{"compound": "Sc₃IrGa₅ (10-10)", "space_group": "P-62m", "system": "film thickness 5.7 Å", "method": "PBEsol", "work function [eV]": 3.76}
{"compound": "Y₂ScGe₂ (100)", "space_group": "P4/mbm", "system": "film thickness 10.9 Å", "method": "r2SCAN", "work function [eV]": 3.04}
{"compound": "CoO (10-10)", "space_group": "P6₃mc", "system": "film thickness 7.0 Å", "measured": "CoO (Fm-3m): work function = 4.6 eV (photoemission spectroscopy)", "method": "PBEsol", "remark": "not the ground state", "work function [eV]": 5.54}
{"compound": "ordered Cs₁.₅Rb₁.₅Bi", "system": "(11-20) film, ca. 10 Å thick, outermost cesium exchanged for sodium", "method": "PBEsol", "work function [eV]": 2.17}